compound  space group  system  method  volume [Å³/atom]
NiCu7  C2/m  +2.4% biaxial strain in the (001) plane  PET-OMat-S (machine-learned potential)  12
PtNiSi2  Pmn21  -  PET-OMat-S (machine-learned potential)  14